DFT results

* gas-phase dissociative ionization e⁻ + MeNO2 → NO2 + CH3⁺ + 2 e⁻, parent molecule: nitromethane: ωB97M-V//ωB97X-D3(BJ) Eth (thermochemical, 0 K) 12.31 eV
* gas-phase dissociative electron attachment e⁻ + RuMeF → RuMe⁻ + F: CCSD(T)//ωB97X-D3(BJ) (remark: not checked against measurements) Eth (thermochemical, 0 K) 3.85 eV
* dissociative ionization of gaseous WSF3 into WF3 + S⁺ + 2 e⁻ by electron impact: ωB97M-V//ωB97X-D3(BJ) (remark: not checked against measurements; a ground state's spin is unsure) Eth (thermochemical, 0 K) 15.21 eV
* gas-phase dissociative ionization e⁻ + ZnMe(hmds) → ZnMe + hmds⁺ (rearranged) + 2 e⁻, hmds: bis(trimethylsilyl)amido: B2GP-PLYP-D3(BJ)//ωB97X-D3(BJ) (remark: not checked against measurements) Eth (thermochemical, 0 K) 9.71 eV
* the gas-phase dissociative ionization e⁻ + BCl3(NMe3) → BCl2(NMe3) + Cl⁺ + 2 e⁻: ωB97M-V//ωB97X-D3(BJ) (remark: not checked against measurements) Eth (thermochemical, 0 K) 18.06 eV
* gas-phase electron-impact dissociative ionization P(NH2)3 + e⁻ → NH2⁺ + P(NH2)2 + 2e⁻: B2GP-PLYP-D3(BJ)//ωB97X-D3(BJ) (remark: not checked against measurements) Eth (thermochemical, 0 K) 14.51 eV
* gas-phase ion-pair formation e⁻ + CF3CH=CF2 → CF3CHCF⁺ (rearranged) + F⁻ + e⁻, parent molecule: 1,1,3,3,3-pentafluoropropene: ωB97M-V//ωB97X-D3(BJ) (remark: not checked against measurements) Eth (thermochemical, 0 K) 9.05 eV
* electron-impact cracking of MoH(CO)2 gas to Mo(CO)2⁺ + H + 2e⁻: PBE0-D3(BJ)//ωB97X-D3(BJ) (remark: not checked against measurements) Eth (thermochemical, 0 K) 9.77 eV
* formation of a rearranged CF3CF2CH2O⁺ ion via e⁻ + C2F5CH2OH → CF3CF2CH2O⁺ + H + 2e⁻ in the gas phase, parent molecule: 2,2,3,3,3-pentafluoro-1-propanol: PBE0-D3(BJ)//ωB97X-D3(BJ) Eth (thermochemical, 0 K) 12.23 eV
* gas-phase dissociative electron attachment e⁻ + Ga(vinyl)2 → Ga(vinyl) + C2H3⁻: PBE0-D3(BJ)//ωB97X-D3(BJ) (remark: not checked against measurements) Eth (thermochemical, 0 K) 1.26 eV
* gas-phase DEA channel Ag(C2H4) + e⁻ → Ag⁻ + C2H4: ωB97M-V//ωB97X-D3(BJ) (remark: not checked against measurements) Eth (thermochemical, 0 K) -1.00 eV
* gas-phase dissociative electron attachment e⁻ + Htriaz → triaz⁻ + H, parent molecule: 1,3-diisopropyltriazene, triaz: the neutral radical of the 1,3-diisopropyltriazenido ligand: r2SCAN-D4//ωB97X-D3(BJ) (remark: not checked against measurements) Eth (thermochemical, 0 K) 1.91 eV
* dipolar dissociation (DD) channel e⁻ + Mn(O2CH)2 → [O2CH]⁻ + [Mn(O2CH)]⁺ + e⁻ (gas phase): ωB97M-V//ωB97X-D3(BJ) (remark: not checked against measurements) Eth (thermochemical, 0 K) 8.75 eV
* the gas-phase ion-pair formation e⁻ + dmbd → CH3C(CH2)CCH2⁺ + CH3⁻ + e⁻, parent molecule: 2,3-dimethyl-1,3-butadiene: r2SCAN-D4//ωB97X-D3(BJ) (remark: not checked against measurements) Eth (thermochemical, 0 K) 10.97 eV
* dipolar dissociation (DD) channel e⁻ + HfFCl3 → F⁻ + [HfCl3]⁺ + e⁻ (gas phase): CCSD(T)//ωB97X-D3(BJ) (remark: not checked against measurements) Eth (thermochemical, 0 K) 11.32 eV
* WF5⁻ + SH channel of dissociative attachment to WF5(SH) in the gas phase: PBE0-D3(BJ)//ωB97X-D3(BJ) (remark: not checked against measurements) Eth (thermochemical, 0 K) 0.13 eV
* dissociative attachment of a free electron to HfCl(OH) (gas phase, products Hf(OH)⁻ and Cl): B2GP-PLYP-D3(BJ)//ωB97X-D3(BJ) (remark: not checked against measurements; the spin-orbit correction may lower a closed shell slightly too much) Eth (thermochemical, 0 K) 5.36 eV
* gas-phase dissociative electron attachment e⁻ + Mn(MeCp)(CO)2 → Mn(MeCp)(CO)⁻ + CO: B2GP-PLYP-D3(BJ)//ωB97X-D3(BJ) (remark: not checked against measurements; a ground state's spin is unsure; spin-contaminated) Eth (thermochemical, 0 K) 1.27 eV
* electron-impact cracking of PCl2Br gas to PCl2⁺ + Br + 2e⁻: CCSD(T)//ωB97X-D3(BJ) (remark: not checked against measurements) Eth (thermochemical, 0 K) 11.15 eV
* gas-phase dissociative ionization e⁻ + Hf(NMe2)3 → Hf(NMe2)2 + NMe2⁺ + 2 e⁻: ωB97M-V//ωB97X-D3(BJ) (remark: not checked against measurements; a ground state's spin is unsure; the ion is taken intact, though it has a lower isomer) Eth (thermochemical, 0 K) 12.45 eV
* gas-phase DEA reaction ReO2H + e⁻ → Re(O)H + O⁻: CCSD(T)//ωB97X-D3(BJ) (remark: not checked against measurements; a ground state's spin is unsure) Eth (thermochemical, 0 K) 5.37 eV
* gas-phase dissociative electron attachment e⁻ + ZnMe(CH2SiMe3) → Zn(CH2SiMe3) + CH3⁻: B2GP-PLYP-D3(BJ)//ωB97X-D3(BJ) (remark: not checked against measurements) Eth (thermochemical, 0 K) 3.11 eV
* gas-phase dissociative ionization e⁻ + GaCl(OiPr) → GaCl + OiPr⁺ (rearranged) + 2 e⁻: ωB97M-V//ωB97X-D3(BJ) (remark: not checked against measurements) Eth (thermochemical, 0 K) 7.01 eV
* dipolar dissociation (DD) channel e⁻ + ZrHF3 → H⁻ + [ZrF3]⁺ + e⁻ (gas phase): r2SCAN-D4//ωB97X-D3(BJ) (remark: not checked against measurements) Eth (thermochemical, 0 K) 10.22 eV